First-principles data

InGaZnO$_{4}$ (amorphous, quench rate = 270 K/ps), H atom (neighbours Zn at 1.65 Å (which has 3 O), Ga at 1.80 Å (4 O); nearest O at 2.48 and 2.53 Å) at an O vacancy holding one H (charge +1; as H on metal; the missing O was bonded to 1 In and 2 Zn; nearest metals Zn at 1.8 Å, In at 2.2 Å, Zn at 2.3 Å, In at 2.8 Å and Ga at 3.1 Å); r²SCAN (remark: such values missed their lab check, which had only other elements; a learned potential made the glass; includes a lasting rearrangement of the glass); ²H quadrupole coupling constant C_Q 0.069 MHz; asymmetry parameter of the nuclear quadrupole interaction 0.16